r2SCAN predicts that F incorporated on the O sublattice neighboring N incorporated on the O sublattice in bixbyite In₂O₃ (charge 0, atom: In with 4 O at 2.11 to 2.26 Å, 1 N at 2.12 Å and 1 F at 2.53 Å, 2.1 Å from the defect) has a ground-state partial charge on indium from Bader analysis of 1.84 e and a shift in the QTAIM atomic charge of In from its value in the defect-free crystal of -0.09 e.